Simulation summary

| compound | space group | theory | calculated least direct gap [eV] |
|---|---|---|---|
| Ag₂CdGeTe₄ | I4̄ | HSE06 | 0.82 |
| O₇TiV₂ | Pna2₁ | r2SCAN+U | 3.00 |